compound & space group & case & theory & result \\
\hline
CoCuAs & #216 & - & PBEsol+DMFT & largest lasting moment of a d shell in the paramagnet 0.364 μB; largest instantaneous moment of a d shell 1.465 μB; mass enhancement of the quasiparticles 1.531 \\
LiZrRhPb & F-43m & - & PET-OMat-S (machine-learned potential) & formation energy -0.51 eV/atom \\
Ba2SnTe3 & C2/c & at 4.5 GPa & HSE06 hybrid DFT & volume 36.2 Å³/atom \\
Mg5HgSSe5 & #146 & - & PET-OMAD-S (machine-learned potential) & formation energy -1.07 eV/atom \\
Sc4InSeS2 & P2/m & - & GGA-PBEsol & bulk modulus 89 GPa \\
MnTe2 & C2/m & - & HSE06 hybrid DFT & net magnetic moment 1.05 μB/atom \\
MgHg2S3 & #9 & -1.2% uniaxial strain along [010] & PBEsol+D3(BJ) & calculated smallest direct gap 0.850 eV \\
Rh6CoNiAl8 & #139 & -1.5% biaxial strain in the (001) plane & r²SCAN+rVV10 & density of states within about 0.4 eV of the Fermi level 0.353 states/eV per atom; energy relative to the unstrained cell 6.733 meV/atom; mean in-plane stress, positive in tension -5.210 GPa \\